Computed values

Cs2I5STa (space group I4mm, No. 107), P at the S position (PS), 1 out of 4 by GGA-PBEsol => net magnetic moment of the simulation cell (spin only) 1 Bohr magnetons, highest spin moment of any atom 0.132 Bohr magnetons
MgSSe5Zn5 (space group Pm, No. 6), neutral vacant Zn site (VZn) (site 1 of 5), 24-atom simulation cell by DFT-LDA => highest spin moment of any atom 0.008 Bohr magnetons
Al2C2Hf3Nb (space group P3m1, No. 156), neutral vacant Hf site (VHf) (site 3 of 3), vs. pure elements, 32 atoms/cell by rMS-RPBEl (remark: doubtful: it includes the strain energy of another functional's geometry) => defect formation enthalpy ΔH_f 5.98 eV
Sc2TaRh9 (space group P4/mmm) by OFR2 => electronic density of states near the Fermi level (within about 0.4 eV) 0.898 states/eV per atom
Ru2FeAl (space group R-3m), Co substituting for Fe, 1 in 8 by MACE-MPA-0 (machine-learned potential) => substitutional energy 0.58 eV
Y2ZnAl (space group P4/mmm), (110) surface, 10.0 Å film by HSE12+SOC => electronic density of states near the Fermi level (within about 0.2 eV) 0.590 states/eV per atom
Ba3Ca8Sr3 (space group P-1, No. 2), neutral Ba antisite on the Ca site (BaCa) (next to 4 Ba, 6 Ca and 2 Sr), 28-atom simulation cell by HSE => electronic density of states near the Fermi level (within about 0.4 eV) 1.046 states/eV per atom
TaRuNiPt (space group Pmmm) by vdW-DF2 => electronic density of states near the Fermi level (within about 0.4 eV) 0.685 states/eV per atom
AsIn4NP2 (space group Pm, No. 6), Sn at the As position (SnAs), 1 out of 4 by HSE => calculated gap between the highest occupied and lowest unoccupied levels 0.000 eV
AlGaPbBr6 (space group R3) by MACE-MPA-0+D3(BJ) (machine-learned potential) => formation energy -1.15 eV atom⁻¹
Y2Pd4GaSn3 (space group P-4m2), neutral Sn vacancy (5-fold site), 30-atom cell, from the pure elements by optB88-vdW (remark: doubtful: it includes the strain energy of another functional's geometry) => defect formation enthalpy ΔH_f -0.01 eV
AgTl2AsSe4 (space group P1), Pb substituting for Ag, 1 in 4 by DFT-LDA (remark: doubtful: it includes the strain energy of another functional's geometry) => substitutional energy 0.05 eV
S3SnSr2 (space group C2/c, No. 15) by HSE => calculated direct gap E_g,dir 2.700 eV
Bi3Se2Te2 (space group C2/m, No. 12), (110) slab, 8.3 Å thick layer by r²SCAN => CBM depth below vacuum 4.20 eV
KNdW2O8 (space group C2/m), neutral W vacancy (4-fold site), 24-atom cell by vdW-DF-cx+U+SOC => net magnetic moment of the simulation cell (spin only) 5.907 Bohr magnetons, highest spin moment of any atom 2.797 Bohr magnetons, maximum absolute m_orb over all atomic sites 1.693 Bohr magnetons
wurtzite OZn (space group P6_3mc, No. 186), Ta at the Zn position (TaZn), 1 out of 18 by r²SCAN => substitutional energy 1.66 eV
4Hb-Se2Ta (space group P6_3/mmc, No. 194), Na at the Ta position (NaTa) (site 2 of 2), 6.25% Na doping by vdW-DF3-opt1 (remark: doubtful: the cells may differ in a second way, such as a distortion that only some of them made, so their differences needn't come from the stated change) => electronic density of states near the Fermi level (within about 0.4 eV) 0.521 states/eV per atom
Cl4Cs2F2Ge (space group I4/mmm, No. 139), (100) slab, 14.0 Å thick layer by GGA-PBEsol => CBM depth below vacuum 3.72 eV
BiInSb2Se6 (space group Cm), sheet, 2 layers by r2SCAN+D4 (remark: doubtful) => IP 5.37 eV
Ni5Si, (010)-cut slab, roughly 11 angstroms thick by MS1 => electronic density of states near the Fermi level (within about 0.2 eV) 0.580 states/eV per atom, near-E_F spin polarization -39.76 %, highest spin moment of any atom 0.609 Bohr magnetons
ZrNbN (space group P4/nmm) by SevenNet-0 (machine-learned potential) => second-order elastic constant C44 28.74 GPa, ν_H 0.377, longitudinal acoustic velocity (polycrystalline average) 5.164 km/s, polycrystalline shear wave velocity 2.296 km/s, Debye temperature from elastic wave velocities 317.5 K
ordered K0.5Na0.5C (space group Pnma, No. 62), (010) slab, 8.2 Å thick layer by r²SCAN => surface energy γ 0.49 J/m^2
CN2Zr8 (space group C2/m, No. 12), (010) slab, 3.8 Å thick layer by r2SCAN+D3(BJ) => electronic density of states near the Fermi level (within about 0.2 eV) 1.242 states/eV per atom
AsIrSb (space group P2_1/c, No. 14), (100) slab, 11.6 Å thick layer by HSEsol => CBM depth below vacuum 4.82 eV